Relaxed structures from a DFT study of AlH3(N(CH3)3) adsorbed on Al/Ir-terminated IrAl(110) precovered with 2.9 PF3 per nm²

They can include metastable forms and reference structures, such as a clean host or a free molecule. Learned potentials proposed many of the starting structures, and made any amorphous part.

A slab (Al33C3F9H12Ir32NP3), relaxed in rev-vdW-DF2 with the first 32 atoms held:
93
Lattice="10.4141 0 0 -3.4714 9.8185 0 0 0 25" pbc="T T F"
Ir 0.868 1.227 6
Al 3.471 1.227 6
Ir 6.075 1.227 6
Al 8.678 1.227 6
Al 0 3.682 6
Ir 2.603 3.682 6
Al 5.207 3.682 6
Ir 7.81 3.682 6
Ir -0.868 6.136 6
Al 1.736 6.136 6
Ir 4.339 6.136 6
Al 6.943 6.136 6
Al -1.736 8.591 6
Ir 0.868 8.591 6
Al 3.471 8.591 6
Ir 6.075 8.591 6
Al 0 0 8.126
Ir 2.603 0 8.126
Al 5.207 0 8.126
Ir 7.81 0 8.126
Ir -0.868 2.455 8.126
Al 1.736 2.455 8.126
Ir 4.339 2.455 8.126
Al 6.943 2.455 8.126
Al -1.736 4.909 8.126
Ir 0.868 4.909 8.126
Al 3.471 4.909 8.126
Ir 6.075 4.909 8.126
Ir -2.603 7.364 8.126
Al 0 7.364 8.126
Ir 2.603 7.364 8.126
Al 5.207 7.364 8.126
Ir 0.832 1.248 10.217
Ir 7.846 3.644 10.225
Ir 4.341 6.139 10.185
Al 6.948 6.125 10.249
Ir 0.873 8.59 10.183
Al 3.468 8.582 10.242
Al 3.459 1.219 10.258
Ir 6.063 1.24 10.286
Al 8.666 1.211 10.27
Al 0.01 3.689 10.254
Ir 2.608 3.683 10.274
Al 5.218 3.693 10.257
Ir -0.86 6.135 10.274
Al 1.749 6.145 10.254
Al -1.728 8.602 10.259
Ir 6.086 8.581 10.273
Ir 6.093 4.931 12.255
Ir 2.613 7.362 12.266
Ir -0.864 9.813 12.27
Ir -0.816 2.444 12.416
Al 1.729 2.401 12.413
Al 8.665 4.852 12.397
Al 3.548 4.959 12.405
Al 0.043 7.437 12.413
Ir 4.394 9.733 12.44
Al -3.401 9.787 12.431
Al 1.709 9.758 12.399
Ir 4.311 2.453 12.497
Al 6.883 2.557 12.49
Ir 0.9 4.931 12.492
Ir -2.571 7.319 12.509
Al 5.182 7.304 12.463
H 3.681 9.662 13.928
H -0.695 2.691 14.057
Al 8.36 1.406 14.302
H 7.037 2.392 14.43
P 4.223 2.309 14.645
P 1.13 5.235 14.618
P 7.75 7.117 14.643
F 2.562 5.219 15.32
F 0.63 6.564 15.343
F 4.833 1.044 15.42
F 2.818 2.26 15.409
F 8.178 5.763 15.376
F 6.369 7.272 15.446
F 4.882 3.4 15.589
F -1.838 8.085 15.599
F 0.448 4.233 15.666
H 0.123 0.041 15.872
H 0.366 1.793 16.125
N 8.757 1.149 16.239
H 4.808 8.893 16.22
C -0.2 0.913 16.451
H 6.903 0.165 16.579
H 8.879 3.249 16.566
C 4.502 9.804 16.749
H 7.263 2.538 16.843
C 8.342 2.383 16.97
H -0.01 0.726 17.52
H 4.689 9.686 17.828
H 8.583 2.266 18.039

A slab (Al33C3F9H12Ir32NP3), relaxed in rev-vdW-DF2 with the first 32 atoms held:
93
Lattice="10.4141 0 0 -3.4714 9.8185 0 0 0 25" pbc="T T F"
Ir 0.868 1.227 6
Al 3.471 1.227 6
Ir 6.075 1.227 6
Al 8.678 1.227 6
Al 0 3.682 6
Ir 2.603 3.682 6
Al 5.207 3.682 6
Ir 7.81 3.682 6
Ir -0.868 6.136 6
Al 1.736 6.136 6
Ir 4.339 6.136 6
Al 6.943 6.136 6
Al -1.736 8.591 6
Ir 0.868 8.591 6
Al 3.471 8.591 6
Ir 6.075 8.591 6
Al 0 0 8.126
Ir 2.603 0 8.126
Al 5.207 0 8.126
Ir 7.81 0 8.126
Ir -0.868 2.455 8.126
Al 1.736 2.455 8.126
Ir 4.339 2.455 8.126
Al 6.943 2.455 8.126
Al -1.736 4.909 8.126
Ir 0.868 4.909 8.126
Al 3.471 4.909 8.126
Ir 6.075 4.909 8.126
Ir -2.603 7.364 8.126
Al 0 7.364 8.126
Ir 2.603 7.364 8.126
Al 5.207 7.364 8.126
Ir 0.806 1.267 10.227
Ir 6.018 1.263 10.238
Ir 7.855 3.65 10.239
Ir 4.311 6.166 10.211
Ir 0.905 8.565 10.22
Al 3.483 8.618 10.245
Ir 6.118 8.56 10.23
Al 3.449 1.218 10.254
Al 8.656 1.213 10.261
Al 0.002 3.697 10.28
Ir 2.612 3.673 10.265
Al 5.217 3.703 10.264
Ir -0.872 6.138 10.271
Al 1.737 6.129 10.274
Al 6.939 6.117 10.266
Al -1.73 8.611 10.254
Ir 2.572 0.034 12.256
Ir 7.797 0.011 12.266
Ir 6.071 4.917 12.276
Al 1.696 2.442 12.407
Al 6.904 2.471 12.412
Al 3.53 4.921 12.375
Al 8.648 4.906 12.447
Ir 2.587 7.398 12.425
Al 5.177 7.368 12.405
Al -0.077 7.47 12.382
Al 1.719 9.79 12.43
Al 6.929 9.814 12.411
Ir 4.3 2.439 12.513
Ir 9.518 2.455 12.522
Ir 0.86 4.955 12.463
Ir 7.775 7.372 12.512
H 3.252 7.345 13.921
H 1.208 4.599 14.06
Al 1.381 6.524 14.408
P 4.306 2.126 14.639
P 9.367 2.209 14.664
P 7.64 7.294 14.665
H 0.148 7.38 14.972
F 4.822 0.758 15.286
F 9.896 0.897 15.391
F 7.96 2.247 15.401
H 4.18 5.732 15.43
F 6.201 7.316 15.37
F 2.949 2.179 15.485
F 8.18 6.042 15.489
F 5.143 3.067 15.607
F -0.326 3.235 15.648
F -2.14 8.414 15.582
H 3.1 4.406 15.976
H 3.507 8.06 15.962
C 3.457 5.416 16.194
N 2.289 6.33 16.207
C 2.716 7.695 16.629
H 1.857 8.377 16.58
H 0.954 4.815 16.872
H 3.954 5.416 17.178
C 1.277 5.818 17.175
H 0.41 6.49 17.182
H 3.101 7.651 17.661
H 1.725 5.77 18.181

A slab (Al33C3F9H12Ir32NP3), relaxed in rev-vdW-DF2 with the first 32 atoms held:
93
Lattice="10.4141 0 0 -3.4714 9.8185 0 0 0 25" pbc="T T F"
Ir 0.868 1.227 6
Al 3.471 1.227 6
Ir 6.075 1.227 6
Al 8.678 1.227 6
Al 0 3.682 6
Ir 2.603 3.682 6
Al 5.207 3.682 6
Ir 7.81 3.682 6
Ir -0.868 6.136 6
Al 1.736 6.136 6
Ir 4.339 6.136 6
Al 6.943 6.136 6
Al -1.736 8.591 6
Ir 0.868 8.591 6
Al 3.471 8.591 6
Ir 6.075 8.591 6
Al 0 0 8.126
Ir 2.603 0 8.126
Al 5.207 0 8.126
Ir 7.81 0 8.126
Ir -0.868 2.455 8.126
Al 1.736 2.455 8.126
Ir 4.339 2.455 8.126
Al 6.943 2.455 8.126
Al -1.736 4.909 8.126
Ir 0.868 4.909 8.126
Al 3.471 4.909 8.126
Ir 6.075 4.909 8.126
Ir -2.603 7.364 8.126
Al 0 7.364 8.126
Ir 2.603 7.364 8.126
Al 5.207 7.364 8.126
Ir 0.819 1.258 10.22
Ir -0.802 6.098 10.234
Ir 4.402 6.098 10.242
Al -1.736 8.593 10.223
Ir 0.871 8.583 10.187
Al 3.457 8.57 10.243
Ir 6.026 8.626 10.225
Al 3.451 1.215 10.263
Ir 6.049 1.236 10.262
Al 8.657 1.23 10.272
Al 0.002 3.678 10.274
Ir 2.612 3.68 10.282
Al 5.212 3.681 10.281
Ir 7.807 3.687 10.267
Al 1.762 6.138 10.262
Al 6.974 6.158 10.261
Ir -2.545 7.4 12.235
Ir 2.618 7.342 12.266
Ir -0.898 9.8 12.255
Al 1.69 2.395 12.393
Al 6.899 2.486 12.375
Al 3.516 4.937 12.419
Al -1.692 4.952 12.403
Al 5.23 7.398 12.417
Al 1.687 9.729 12.389
Al -3.437 9.77 12.432
Ir 4.333 9.765 12.439
Ir 4.321 2.422 12.514
Ir 9.509 2.451 12.468
Ir 0.897 4.912 12.515
Ir 6.131 4.974 12.546
Al 0.007 7.431 12.48
H 3.577 9.643 13.889
H -0.594 2.502 14.099
Al 8.422 1.242 14.461
P 4.037 2.064 14.632
P 1 5.205 14.657
P 6.367 5.343 14.677
H 7.144 8.851 15.104
F 7.245 6.565 15.199
F 4.439 0.681 15.312
H 7.241 1.902 15.3
F 2.565 2.126 15.274
F 0.562 6.582 15.326
H 0.951 0.593 15.533
F 2.368 5.068 15.451
F 0.146 4.285 15.638
F 5.103 5.689 15.576
F 4.695 2.983 15.736
F 7.032 4.3 15.662
H 4.857 8.369 15.816
C -3.213 9.634 15.868
N 9.329 0.407 16.09
C 4.923 9.166 16.566
H 3.927 9.604 16.721
H -0.272 2.236 16.798
H -2.839 9.189 16.807
C 9.435 1.467 17.132
H 8.451 1.923 17.291
H 5.295 8.746 17.515
H 9.801 1.02 18.071

A slab (Al33C3F9H12Ir32NP3), relaxed in rev-vdW-DF2 with the first 32 atoms held:
93
Lattice="10.4141 0 0 -3.4714 9.8185 0 0 0 25" pbc="T T F"
Ir 0.868 1.227 6
Al 3.471 1.227 6
Ir 6.075 1.227 6
Al 8.678 1.227 6
Al 0 3.682 6
Ir 2.603 3.682 6
Al 5.207 3.682 6
Ir 7.81 3.682 6
Ir -0.868 6.136 6
Al 1.736 6.136 6
Ir 4.339 6.136 6
Al 6.943 6.136 6
Al -1.736 8.591 6
Ir 0.868 8.591 6
Al 3.471 8.591 6
Ir 6.075 8.591 6
Al 0 0 8.126
Ir 2.603 0 8.126
Al 5.207 0 8.126
Ir 7.81 0 8.126
Ir -0.868 2.455 8.126
Al 1.736 2.455 8.126
Ir 4.339 2.455 8.126
Al 6.943 2.455 8.126
Al -1.736 4.909 8.126
Ir 0.868 4.909 8.126
Al 3.471 4.909 8.126
Ir 6.075 4.909 8.126
Ir -2.603 7.364 8.126
Al 0 7.364 8.126
Ir 2.603 7.364 8.126
Al 5.207 7.364 8.126
Ir 0.921 1.185 10.238
Ir 6.113 1.21 10.211
Al 8.699 1.247 10.245
Ir 2.559 3.713 10.239
Ir 7.767 3.712 10.23
Ir -0.81 6.091 10.227
Ir 6.037 8.618 10.22
Al 3.488 1.244 10.264
Al -0.006 3.656 10.261
Al 5.19 3.671 10.266
Al 1.749 6.144 10.28
Ir 4.342 6.133 10.271
Al 6.959 6.149 10.254
Al -1.738 8.567 10.254
Ir 0.856 8.597 10.265
Al 3.463 8.59 10.274
Ir -0.853 2.445 12.266
Ir 4.348 2.453 12.276
Ir -2.561 7.345 12.256
Al 5.199 0.059 12.376
Al 1.765 2.423 12.412
Al 6.957 2.428 12.406
Al 3.48 4.879 12.448
Al 8.68 4.894 12.41
Al 0.001 7.322 12.406
Al 5.332 7.326 12.382
Ir 4.378 9.814 12.428
Al 6.922 9.793 12.429
Ir 0.879 4.881 12.521
Ir 6.096 4.879 12.512
Ir 2.647 7.371 12.462
Ir -0.869 9.776 12.513
H 7.587 0.601 13.927
H 2.192 7.581 14.059
Al 3.952 8.383 14.409
P -1.162 9.679 14.639
P 0.697 4.659 14.663
P 6.077 4.729 14.666
H 5.163 7.501 14.979
F -2.622 9.69 15.29
H 5.786 0.974 15.438
F 1.098 3.304 15.39
F 6.598 3.386 15.37
F -0.701 4.832 15.402
F 4.719 4.805 15.495
F -0.639 8.426 15.487
F 2.907 0.973 15.603
F 1.513 5.613 15.645
F 6.913 5.71 15.578
H 8.209 1.05 15.978
H 1.388 9.352 15.972
C 5.708 0.184 16.197
N 3.467 9.174 16.209
C 8.101 0.183 16.643
H 5.544 9.395 16.598
H 2.431 7.437 16.861
H 5.551 0.65 17.183
H 4.194 7.427 17.169
C 3.289 8.047 17.169
H 7.933 0.532 17.674
H 3.109 8.451 18.178

A slab (Al32F9Ir32P3), relaxed in rev-vdW-DF2 with the first 32 atoms held:
76
Lattice="10.4141 0 0 -3.4714 9.8185 0 0 0 25" pbc="T T F"
Ir 0.868 1.227 6
Al 3.471 1.227 6
Ir 6.075 1.227 6
Al 8.678 1.227 6
Al 0 3.682 6
Ir 2.603 3.682 6
Al 5.207 3.682 6
Ir 7.81 3.682 6
Ir -0.868 6.136 6
Al 1.736 6.136 6
Ir 4.339 6.136 6
Al 6.943 6.136 6
Al -1.736 8.591 6
Ir 0.868 8.591 6
Al 3.471 8.591 6
Ir 6.075 8.591 6
Al 0 0 8.126
Ir 2.603 0 8.126
Al 5.207 0 8.126
Ir 7.81 0 8.126
Ir -0.868 2.455 8.126
Al 1.736 2.455 8.126
Ir 4.339 2.455 8.126
Al 6.943 2.455 8.126
Al -1.736 4.909 8.126
Ir 0.868 4.909 8.126
Al 3.471 4.909 8.126
Ir 6.075 4.909 8.126
Ir -2.603 7.364 8.126
Al 0 7.364 8.126
Ir 2.603 7.364 8.126
Al 5.207 7.364 8.126
Ir 0.821 1.26 10.232
Ir 6.027 1.258 10.232
Ir 7.856 3.648 10.232
Ir 2.651 3.651 10.232
Al 1.736 6.137 10.248
Ir 4.343 6.134 10.196
Ir -0.913 6.171 10.232
Ir 0.864 8.594 10.196
Ir 6.119 8.556 10.232
Al 3.458 1.216 10.274
Al 8.662 1.204 10.277
Al 0.017 3.707 10.274
Al 5.222 3.696 10.273
Al 6.936 6.12 10.274
Al -1.727 8.61 10.273
Al 3.472 8.592 10.25
Ir 2.598 0.01 12.279
Ir 0.894 4.947 12.263
Ir 6.086 4.908 12.279
Ir 2.602 7.363 12.271
Ir 4.316 9.786 12.267
Al 6.934 2.437 12.419
Al 1.727 2.474 12.417
Al -1.715 4.908 12.417
Al 6.928 9.805 12.419
Ir 4.337 2.457 12.503
Ir 9.544 2.452 12.504
Al 3.474 4.955 12.487
Al 5.159 7.349 12.482
Ir -2.601 7.363 12.503
Al 0.042 7.382 12.487
Al 1.737 9.769 12.482
P 4.288 2.408 14.672
P 9.496 2.385 14.674
P 7.786 7.298 14.672
F -0.38 1.105 15.43
F 2.895 2.39 15.422
F 8.11 2.486 15.431
F 8.271 5.991 15.421
F 4.942 1.201 15.452
F -0.144 3.465 15.515
F 4.951 3.572 15.5
F 6.425 7.473 15.453
F -1.78 8.335 15.5
